Calculations on C5H12Cl2N2Pd (space group P212121) with rVV10 (remark: doubtful: the cell isn't fully relaxed) yield a hole mass (harmonic mean over directions) of 4.646 m_e.
With GLLB-SC, we obtain for Zn2SSe (space group R3m) a hole mass (harmonic mean over directions) of 0.334 m_e.
With rVV10, we obtain for C8H6N2O2S4 (space group P-1) a hole mass (harmonic mean over directions) of 0.744 m_e.
With HSE06 hybrid DFT, we obtain for BaHfSb2O8 (space group C2/m) (biaxial ε_∥ = +0.75%, (001) plane) (remark: doubtful) a hole mass (harmonic mean over directions) of 4.027 m_e.